Calculated properties

Compound  Space group  Theory  Bare plasma frequency ωpl [eV]  RMS Fermi velocity [×10⁵ m/s]  ρλ [×10⁻¹⁶ Ω m²]  Lowest Drude plasma frequency [eV]  ħω_p (max) [eV]  ρ0λ along the best axis [×10⁻¹⁶ Ω m²]
Ca5Al5Sn  P-6m2  r2SCAN  2.59  4.10  33.1  2.58  2.59  31.4
Mg3InGa3  No. 12  r2SCAN  4.36  6.58  18.1  3.69  5.05  14.0
Y2Au3Al4Si2  No. 65  r2SCAN  4.45  7.15  18.8  3.04  5.27  14.5
CdBiSb  No. 1  r2SCAN+rVV10  5.38  8.80  16.0  4.78  6.17  13.0